Within HSE, Hf3FeCo2Pt6 in C2/m is found to have a computed electronic band gap of 0.00 eV. Within GGA-PBEsol, YAgS<sub>2</sub> in No. 19 is found to have a m<sub>h</sub>* (harmonic average over directions) of 0.627 mₑ, a Hill-averaged shear modulus G<sub>H</sub> of 28.95 GPa, a Hill Young's modulus E<sub>H</sub> of 76.45 GPa, a Poisson's ratio (Voigt–Reuss–Hill average) of 0.321 and a longitudinal sound velocity v<sub>l</sub> (polycrystalline) of 4.632 km/s. YAlSi in No. 129 was studied in rSCAN (remark: doubtful: it includes the strain energy of another functional's geometry), where its ΔH<sub>f</sub> equals -0.57 eV/atom. Zn<sub>3</sub>STe<sub>2</sub> in No. 44 was studied in PET-OMAD-S (machine-learned potential), where its bulk modulus equals 55 GPa. Within PET-OMat-S+D3(BJ) (machine-learned potential), SrMgCdH<sub>6</sub> in No. 149 (remark: doubtful: the cell and its end members may not have kept one structure) is found to have an energy of mixing ΔE<sub>mix</sub> (reference states: SrMg<sub>2</sub>H<sub>6</sub> and SrCd<sub>2</sub>H<sub>6</sub>, both in space group P-31m) of -0.257 meV atom⁻¹. MgPb<sub>2</sub>S<sub>2</sub>Se in No. 139 was studied in PET-OMAD-S (machine-learned potential), where its elastic constant C<sub>44</sub> equals 3.50 GPa and its Poisson's ratio (Voigt–Reuss–Hill average) equals 0.355. Cd<sub>2</sub>Zn<sub>2</sub>SeS<sub>3</sub> in No. 5 was studied in r²SCAN (remark: without LO-TO splitting), where its highest Γ-point phonon frequency equals 308 cm^-1. Within WC, Pd<sub>4</sub>AuCuSn<sub>2</sub> in No. 38 is found to have a density of electronic states g(E) within roughly 0.2 eV on either side of the Fermi level of 0.454 states/eV per atom. Within GGA-PBEsol, In<sub>2</sub>GaPBi<sub>2</sub> in No. 156 is found to have an elastic constant C<sub>33</sub> of 81.24 GPa, an elastic constant C<sub>44</sub> of 17.11 GPa, a Poisson's ratio (Voigt–Reuss–Hill average) of 0.316, a longitudinal sound velocity v<sub>l</sub> (polycrystalline) of 3.248 km/s, a transverse wave speed c<sub>T</sub> in a polycrystalline solid of 1.685 km/s and a θ<sub>D</sub> from the mean sound velocity of 177.8 K. TaAlSeCl<sub>4</sub> in No. 5 was studied in HSE, where its computed minimum vertical band gap equals 1.646 eV. AgNa2YCl6 in R3 (on the lattice of KNa2YCl6) was studied in SOGGA11-X, where its computed minimum vertical band gap equals 7.105 eV. Within HSEsol, Ba<sub>3</sub>Cd<sub>3</sub>SbAs<sub>2</sub>H<sub>3</sub> in No. 146 is found to have a conduction-band effective mass of 0.27 mₑ. Within GGA-PBEsol, PdAg<sub>2</sub>F<sub>6</sub> in No. 162 is found to have a lowest zone-center optical phonon frequency (negative if imaginary) of 35.68 cm^-1. Li<sub>2</sub>CaTiO<sub>4</sub> in No. 121 was studied in LDA+U, where its θ<sub>D</sub> from the mean sound velocity equals 504.3 K. Within DFT-LDA, Nb2VSi2 in P4/mbm is found to have a density of electronic states g(E) within roughly 0.2 eV on either side of the Fermi level of 0.782 states/eV per atom. SrBaNI in P63mc was studied in GGA-PBEsol, where its bulk modulus equals 43 GPa.